Measurements on ClHSr (P4/nmm) find a density of 3.48 g/cm³ (PbClF type, 298 K). Within r2SCAN+rVV10, ClHSr [P4/nmm] is found to have a density ρ of 3.57 g/cm^3, an E_hull (compound itself excluded from the hull) of -55 meV per atom and a cohesive energy of 3.75 eV atom⁻¹. Within PBE, CuIn3MgPt [C2] is found to have a density ρ of 8.66 g/cm^3, a cohesive energy of 3.20 eV atom⁻¹ and a total DOS at the Fermi energy of 0.36 per eV per atom. Within r2SCAN+rVV10, L-FOSb [Pnma] is found to have a density ρ of 5.38 g/cm^3, an E_hull (compound itself excluded from the hull) of -9 meV per atom and a cohesive energy of 4.12 eV atom⁻¹. Within r2SCAN, P7Sn [R-3] is found to have a density ρ of 2.60 g/cm^3 and a cohesive energy of 3.34 eV atom⁻¹. Within r2SCAN, LiSn2Te3 [Immm] (no spin) is found to have a density ρ of 5.91 g/cm^3, a cohesive energy of 2.95 eV atom⁻¹ and a total DOS at the Fermi energy of 0.412 per eV per atom. I6MnMo [P312] was studied in r2SCAN+U+rVV10, where its density ρ equals 5.35 g/cm^3 and its total DOS at the Fermi energy equals 0.72 per eV per atom. Within r2SCAN, F4Pd [Pna2_1] is found to have a density ρ of 4.88 g/cm^3 and a cohesive energy of 2.88 eV atom⁻¹. Fe2NiRh [Pm-3m] was studied in r2SCAN, where its density ρ equals 9.09 g/cm^3, its E_hull (compound itself excluded from the hull) equals 102 meV per atom, its cohesive energy equals 4.94 eV atom⁻¹ and its total DOS at the Fermi energy equals 1.22 per eV per atom. Within r2SCAN, BaZn2 [Imma] is found to have a density ρ of 5.76 g/cm^3, an E_hull (compound itself excluded from the hull) of 26 meV per atom, a cohesive energy of 1.86 eV atom⁻¹ and a total DOS at the Fermi energy of 0.54 per eV per atom. Cs6I2Sn [Fm-3m] was studied in PBE, where its density ρ equals 2.93 g/cm^3, its E_hull (compound itself excluded from the hull) equals 231 meV per atom, its cohesive energy equals 1.66 eV atom⁻¹ and its total DOS at the Fermi energy equals 0.31 per eV per atom. Fr2CsTe2 [R-3m] was studied in r2SCAN+rVV10, where its density ρ equals 5.34 g/cm^3 and its E_hull (compound itself excluded from the hull) equals 34 meV per atom. Within r2SCAN+U, Cs2NaVF6 [R-3m] is found to have a density ρ of 4.38 g/cm^3 and an E_hull (compound itself excluded from the hull) of -28 meV per atom. Within r2SCAN+rVV10, Ba2Ca(BO3)2 [C2/m] is found to have a density ρ of 4.79 g/cm^3, an E_hull (compound itself excluded from the hull) of -46 meV per atom and a cohesive energy of 6.46 eV atom⁻¹. Cl6TaTl [F-43m] was studied in PBE, where its density ρ equals 3.70 g/cm^3, its E_hull (compound itself excluded from the hull) equals 9 meV per atom and its cohesive energy equals 3.69 eV atom⁻¹. Within r2SCAN, tetragonal NiO6OsSr2 is found to have a density ρ of 7.16 g/cm^3, an E_hull (compound itself excluded from the hull) of -22 meV per atom, a cohesive energy of 5.42 eV atom⁻¹ and a total DOS at the Fermi energy of 0.46 per eV per atom. AuCa2N [Cmcm] was studied in r2SCAN, where its density ρ equals 6.15 g/cm^3, its E_hull (compound itself excluded from the hull) equals -39 meV per atom, its cohesive energy equals 4.01 eV atom⁻¹ and its total DOS at the Fermi energy equals 0.08 per eV per atom. Mn4Na5O10 [P1] was studied in r2SCAN+U, where its density ρ equals 4.12 g/cm^3. AlH4I2Na3 [Cmcm] was studied in PBE, where its density ρ equals 2.10 g/cm^3, its E_hull (compound itself excluded from the hull) equals 46 meV per atom and its cohesive energy equals 2.39 eV atom⁻¹. Within r2SCAN, Ni3Zr [P6_3/mmc] is found to have a density ρ of 8.66 g/cm^3, a cohesive energy of 5.35 eV atom⁻¹ and a total DOS at the Fermi energy of 0.177 per eV per atom. Cr2NbO6 [P312] was studied in PBE, where its density ρ equals 5.23 g/cm^3, its E_hull (compound itself excluded from the hull) equals 108 meV per atom, its cohesive energy equals 5.89 eV atom⁻¹ and its total DOS at the Fermi energy equals 0.67 per eV per atom. Within r2SCAN, Fe2La3Ni13 [Cmmm] is found to have a density ρ of 8.34 g/cm^3, an E_hull (compound itself excluded from the hull) of 6 meV per atom, a cohesive energy of 4.75 eV atom⁻¹ and a total DOS at the Fermi energy of 0.58 per eV per atom. Within r2SCAN, FeHf2Ni [Fm-3m] (no spin) is found to have a density ρ of 12.63 g/cm^3, a cohesive energy of 5.73 eV atom⁻¹ and a total DOS at the Fermi energy of 0.71 per eV per atom. Within r2SCAN, C2CeNi [Amm2] is found to have a density ρ of 7.02 g/cm^3, an E_hull (compound itself excluded from the hull) of -47 meV per atom and a cohesive energy of 6.30 eV atom⁻¹. AsNaSe2 [C2/c] was studied in r2SCAN, where its density ρ equals 4.13 g/cm^3, its E_hull (compound itself excluded from the hull) equals 13 meV per atom and its cohesive energy equals 2.89 eV atom⁻¹. Cd3Mg3Mn2Te8 [Pmn2_1] was studied in r2SCAN+rVV10, where its density ρ equals 4.77 g/cm^3, its E_hull (compound itself excluded from the hull) equals 32 meV per atom and its cohesive energy equals 2.96 eV atom⁻¹. Within PBE, Ga2Os [Fddd] is found to have a density ρ of 12.54 g/cm^3, an E_hull (compound itself excluded from the hull) of 80 meV per atom and a cohesive energy of 4.70 eV atom⁻¹. Al3NV5 [P6_3/mcm] was studied in r2SCAN, where its density ρ equals 4.98 g/cm^3, its E_hull (compound itself excluded from the hull) equals 115 meV per atom and its cohesive energy equals 4.78 eV atom⁻¹. Within r2SCAN, Ba2CaO8P2 [C2/m] is found to have a density ρ of 3.90 g/cm^3, an E_hull (compound itself excluded from the hull) of 49 meV per atom and a cohesive energy of 5.84 eV atom⁻¹. GeK2S5Sc2 [R3m] was studied in r2SCAN+rVV10, where its density ρ equals 2.99 g/cm^3, its E_hull (compound itself excluded from the hull) equals 44 meV per atom and its cohesive energy equals 4.64 eV atom⁻¹. Within r2SCAN, CdBeTe2 [I-42d] is found to have a density ρ of 5.55 g/cm^3, an E_hull (compound itself excluded from the hull) of 23 meV per atom and a cohesive energy of 2.85 eV atom⁻¹. LiN2P [Pna2_1] was studied in r2SCAN, where its density ρ equals 2.94 g/cm^3 and its cohesive energy equals 4.60 eV atom⁻¹. Within r2SCAN+rVV10, 3R-CS2Ta2 is found to have a density ρ of 9.12 g/cm^3, an E_hull (compound itself excluded from the hull) of -40 meV per atom, a cohesive energy of 7.19 eV atom⁻¹ and a total DOS at the Fermi energy of 0.27 per eV per atom.